Simulation summary

With HSE06, we obtain for C40 WSi2(10-10) surface (top layer a half layer of Si, then Si, from the bulk band edges) an E_vac − E_VBM of 4.23 eV.
Calculations on AgPtTeO6(112) surface (space group #15) (top layer 2 O, then 2 O and PtTe, from the bulk band edges) with r2SCAN yield an E_vac − E_VBM of 6.64 eV.
Calculations on orthorhombic In2W3O12(100) surface (top layer O, then O and WO, from the bulk band edges) with r2SCAN yield an E_vac − E_VBM of 8.81 eV.
With HSE06, we obtain for BaGa2Sb2(201) surface (space group #62) (top layer Sb, then Ba and Ga, from the bulk band edges) an E_vac − E_VBM of 3.89 eV.
Calculations on the (100) surface of CoB2O4 (space group C2/c) (ending in B over 2 O, from the bulk band edges) with r2SCAN+U yield an E_vac − E_VBM of 6.45 eV.
With HSE06, we obtain for Al6Ge5(0001) surface (space group #167) (top layer Ge, then 3 Al, from the bulk band edges) an E_vac − E_VBM of 5.12 eV.
With r2SCAN+U, we obtain for Cr2Te4O11(001) surface (space group #14) (top layer O, then O and Te, from the bulk band edges) an E_vac − E_VBM of 6.06 eV.
With r2SCAN, we obtain for the (100) surface of YScGeO5 (space group C2/c) (ending in O over O and YScGeO, from the bulk band edges) an E_vac − E_VBM of 7.05 eV.
With HSE06, we obtain for Sc2Si9B36C(110) surface (space group #8) (top layer B, then Sc, from the bulk band edges) an E_vac − E_VBM of 5.14 eV.
With r2SCAN, we obtain for CsNaMoO4·2H2O(101) surface (space group #19) (top layer O, then Cs, from the bulk band edges) an E_vac − E_VBM of 6.44 eV.
With r2SCAN, we obtain for ordered Ge0.5Si0.5O2(01-11) surface (space group #152) (top layer a half layer of GeO2, then GeO2 and Si, from the bulk band edges) an E_vac − E_VBM of 8.30 eV.
Calculations on C6H4AgN5(021) surface (space group #2) (top layer 2 H (out of AgCNH2), then C2N (out of C3N2H), a half layer of N, a half layer of C, a half layer of N, CNH (out of C3N2H), AgCN (out of AgCNH2) and H, from the bulk band edges) with r2SCAN+rVV10 yield an E_vac − E_VBM of 5.43 eV.